Calculated properties

We ran HSE06+BSE on orthorhombic CCl₂F₂ in Fdd2 (at 4 GPa) (remark: doubtful: the result may have an error that comes from the set-up or the analysis) and found that its energy of the first bright exciton is 5.301 eV.